DFT results

ZrSc$_{2}$Mg$_{2}$ (space group #139) by TM => mean atomic volume 23 Å³/atom
V$_{2}$Nb$_{2}$CN$_{3}$ (space group #10) by HSE06 => density of states N(E) averaged over approximately E$_{F}$ ± 0.2 eV 0.336 states/eV per atom